the Nb-Zn-Ga compound Nb12ZnGa3 (Pmmm) was studied in r2SCAN, where its niobium 4d density of states at the Fermi energy per eV per niobium atom equals 1.47, its zinc 3d density of states at the Fermi energy per eV per zinc atom equals 0.048, its gallium 4s density of states at the Fermi energy per eV per gallium atom equals 0.044 and its gallium 4p density of states at the Fermi energy per eV per gallium atom equals 0.41. the La-Sn compound La3Sn4 (Cmcm) was studied in r2SCAN, where its lanthanum 5d density of states at the Fermi energy per eV per lanthanum atom equals 0.57, its lanthanum 4f density of states at the Fermi energy per eV per lanthanum atom equals 0.043, its tin 5s density of states at the Fermi energy per eV per tin atom equals 0.023 and its tin 5p density of states at the Fermi energy per eV per tin atom equals 0.18. Y3O2N (Pnma) was studied in r2SCAN, where its yttrium 4d density of states at the Fermi energy per eV per yttrium atom equals 0.46, its oxygen 2p density of states at the Fermi energy per eV per oxygen atom equals 0.054 and its nitrogen 2p density of states at the Fermi energy per eV per nitrogen atom equals 0.066. the Ti-Rh-Cu compound TiRh2Cu (Pmmn) was studied in r2SCAN, where its titanium 3d density of states at the Fermi energy per eV per titanium atom equals 0.75, its rhodium 4d density of states at the Fermi energy per eV per rhodium atom equals 0.69 and its copper 3d density of states at the Fermi energy per eV per copper atom equals 0.35. Within r2SCAN+rVV10, La4P2SeCl (P2/m) is found to have a lanthanum 5d density of states at the Fermi energy per eV per lanthanum atom of 0.63, a lanthanum 4f density of states at the Fermi energy per eV per lanthanum atom of 0.11, a phosphorus 3p density of states at the Fermi energy per eV per phosphorus atom of 0.049, a selenium 4p density of states at the Fermi energy per eV per selenium atom of 0.061 and a chlorine 3p density of states at the Fermi energy per eV per chlorine atom of 0.037. the Pd-Pt-Zn-Al compound PdPtZnAl (F-43m) was studied in r2SCAN, where its palladium 4d density of states at the Fermi energy per eV per palladium atom equals 0.28, its platinum 5d density of states at the Fermi energy per eV per platinum atom equals 0.30, its zinc 3d density of states at the Fermi energy per eV per zinc atom equals 0.009 and its aluminum 3p density of states at the Fermi energy per eV per aluminum atom equals 0.42. Within r2SCAN+rVV10, Gd2Ti2O5Te2 (I4/mmm) is found to have a gadolinium 5d density of states at the Fermi energy per eV per gadolinium atom of 0.086, a gadolinium 4f density of states at the Fermi energy per eV per gadolinium atom of 0.016, a titanium 3d density of states at the Fermi energy per eV per titanium atom of 0.37, an oxygen 2p density of states at the Fermi energy per eV per oxygen atom of 0.011, a tellurium 5s density of states at the Fermi energy per eV per tellurium atom of 0.001 and a tellurium 5p density of states at the Fermi energy per eV per tellurium atom of 0.37. Within r2SCAN, the Sc-Mg-Ni compound Sc5MgNi4 (P4/mmm) is found to have a scandium 3d density of states at the Fermi energy per eV per scandium atom of 0.61 and a nickel 3d density of states at the Fermi energy per eV per nickel atom of 0.47.